First-principles data

Formula	Symmetry	Method	Result
C3H10Cl5Hg2N	P-1, No. 2	r²SCAN+rVV10	electrons per atom (filled shells, N 2p) 2.9; band centre from the valence band top (filled shells, N 2p) -6.22 eV; electrons per atom (filled shells, H 1s) 0.6; band centre from the valence band top (filled shells, H 1s) -4.63 eV; electrons per atom (filled shells, Hg 5d) 9.9; band centre from the valence band top (filled shells, Hg 5d) -5.16 eV
Ba4SbPCl2	P2/m, No. 10	r²SCAN+rVV10	mean Bader charge (Ba) 1.37 e; mean Bader charge (Sb) -1.80 e; mean Bader charge (P) -1.91 e; mean Bader charge (Cl) -0.89 e
SrIr6Si4	P-6m2, No. 187	r2SCAN	interband ε2 (3 eV) 15; interband ε2 (5 eV) 9.1
Ce5C6Br3	C2/m, No. 12	r2SCAN	calculated band gap 0.0 eV
Nb5NiRu6	Immm	r2SCAN	field gradient Vzz (Ni) 3.54 ×10²¹ V/m²; field gradient's asymmetry (Ni) 0.28; quadrupole coupling size (Ni) 13.9 MHz; highest NQR line (Ni) 7.03 MHz
C16H14ClNO	P21, No. 4	r²SCAN+rVV10	hole mass (at 4° from a) 9.9 m_e; hole mass (along b) 38 m_e; hole mass (at 4° from the normal to the ab plane) 46 m_e
NaGaSbH	P3m1	r2SCAN	nearest neighbours (Ga–H) 1.63 Å; nearest neighbours (Na–H) 2.52 Å; nearest neighbours (Ga–Sb) 2.64 Å
Y4Pd3Ga16	P4/mmm	r2SCAN	reflectance (450 nm) 63 %; reflectance (550 nm) 63 %; reflectance (633 nm) 64 %; reflectance (650 nm) 64 %
CaMg4Ag5	P4/mmm, No. 123	r2SCAN	mean Bader basin volume (Ca) 14.6 Å³; mean Bader basin volume (Mg) 6.5 Å³; mean Bader basin volume (Ag) 30.6 Å³
Y4Sb3Te	Pmmm, No. 47	r²SCAN+rVV10	states at Fermi level with spin-orbit coupling 0.25 per eV per atom
La12Co5Zn	Immm, No. 71	r2SCAN	states at the Fermi level 0.69 per eV per atom
MnInZrF7	Cmcm	r²SCAN+U shifted to the HSE06 gap	onset of direct absorption at 1 per μm 5.32 eV; calculated onset above band gap 0.27 eV; onset of direct absorption at 10 per μm 5.45 eV; direct absorption at 589 nm 0.00 per μm; efficiency of an ideal solar cell 0.5 μm thick by direct absorption 0.0 %